Formula & Symmetry & Case & expt. & Method & Remark & Result \\
\hline
bcc Na (111) & - & 14.5 Å film & Na (bcc, Im-3m): mean surface energy = 0.273 J/m² (polycrystal, ultrasonic measurement) & WC & doubtful: it includes the strain energy of another functional's geometry & surface energy γ 0.27 J/m2 \\
RhPd$_{5}$ (010) & Cmmm & 11.6 Å film & - & PET-OMAD-S (machine-learned potential) & - & surface energy γ 1.72 J/m2 \\
pyrite-type FeTe$_{2}$ (001) & - & 9.3 Å film & bulk FeTe2 (Pnnm): band gap = 0.92 eV (thermal gap) & HSE06 & - & calculated band gap 1.58 eV \\
CePtSi & I41md & (100) surface, 6.1 Å film & - & HSE06 & - & density of states N(E) averaged over approximately E$_{F}$ ± 0.2 eV 0.675 states/eV per atom \\
LiIrSn$_{4}$ & Fmmm & copper atom occupying a lithium lattice site, 1 in 4 & - & LDA & doubtful: it includes the strain energy of another functional's geometry & substitutional energy 1.40 eV \\
Co$_{2}$Si (110) & Pnma & 8.8 Å film & - & r2SCAN & - & work function Φ 4.61 eV \\
Zr$_{2}$Rh$_{2}$In & P4/mbm & neutral indium interstitial, 30-atom cell, from the pure elements & - & PET-OMAD-S (machine-learned potential) & - & E$_{f}$ 2.50 eV \\
VO & P4/nmm & (001) surface, 8.9 Å film & - & r2SCAN & doubtful: this method may have relaxed the cell to another structure than the given one & density of states N(E) averaged over approximately E$_{F}$ ± 0.2 eV 0.550 states/eV per atom; spin polarization near the Fermi level 80.04 %; maximum local spin moment 2.376 Bohr magnetons \\
InAl3GaBP6 & Cm & - & - & r2SCAN-L & - & CBM effective mass 0.30 m₀ \\
LiC2HO2 & P-1 & (010) surface, 9.4 Å film & - & LDA & - & ionisation energy 6.56 eV \\
Co$_{3}$PtNi$_{3}$ (0001) & P6$_{3}$/m & 8.2 Å film & - & r2SCAN & - & average nearest-neighbour interatomic distance 2.455 Å; film thickness t from the outermost nuclear positions 6.387 Å; smallest interatomic separation 2.430 Å \\
WMn$_{2}$ & Fd-3m & chromium atom occupying a manganese lattice site, 1 in 16 & - & PBEsol & - & substitutional energy 0.31 eV \\
Sr$_{2}$SiO$_{4}$ (100) & P2$_{1}$/m & 10.4 Å film & - & HISS & - & EA 1.70 eV \\
Ti$_{3}$Se$_{4}$ & P6$_{3}$/m & rhenium atom occupying a titanium lattice site, 1 in 12 & - & HSE06 & doubtful: it includes the strain energy of another functional's geometry & substitutional energy 2.89 eV \\
VW$_{3}$N$_{4}$ (100) & Imm2 & 4.2 Å film & - & HSE06 & doubtful: it includes the strain energy of another functional's geometry & surface energy γ 2.54 J/m2 \\
NiAgCu2 & R3m & (11-20) surface, 7.9 Å film & - & LDA & - & work function Φ 4.45 eV \\